{"compound": "thermal ALD of Co on Co(0001) from Co(acac)2, then CH3OH", "system": "doses: 10 Pa for 2 s then 100 Pa for 10 s, with 5 s purges, acac: acetylacetonate", "method": "a mean-field microkinetic model on r2SCAN+rVV10//rev-vdW-DF2 (worse than guessing on published processes)", "remark": "this model missed its lab check; the model has no sink for the precursor's carbon, so any that stays limits growth; the precursor may be bound too weakly, as this method favours another spin; saturation is unsure, as dense layers rebuild the surface; no growth of Co, with solid C favoured; that may be false, as this functional puts deposition too far uphill", "net Co growth per cycle (100 °C) [atoms/nm²]": 0.00, "net Co growth per cycle (200 °C) [atoms/nm²]": 0.00, "net Co growth per cycle (300 °C) [atoms/nm²]": 0.00, "net Co growth per cycle (400 °C) [atoms/nm²]": 0.00}